DFT results

Calculations on a Zn atom (bonded to 4 O; 3.80 Å from the defect) at an O vacancy holding one H (charge -1; as H on metal; the missing O was bonded to 1 In, 1 Ga and 1 Zn; nearest metals In at 1.6 Å, Ga at 1.7 Å, Zn at 2.5 Å, Zn at 2.7 Å and Ga at 3.7 Å) in amorphous InGaZnO4 with LAK on r²SCAN geometries (remark: such values missed their lab check; a learned potential made the glass; metals trap two of the electrons, and in HSE06 such forms are almost never as stable as charge +1) yield a quadrupole coupling C_Q of ⁶⁷Zn of 21.4 MHz.